Calculated properties

Calculations on wurtzite Al0.67Sc0.33N with B on 8.33% of the cation sites ((0001) film at 0% biaxial strain, one quasi-random Al28Sc16B4N48 cell, single domain) with DFT (PBEsol) (remark: not checked against measurements) yield an elastic constant C11 of 286 GPa, an elastic constant C12 of 149 GPa, an elastic constant C13 of 122 GPa, an elastic constant C33 of 171 GPa and an elastic constant C44 of 93 GPa.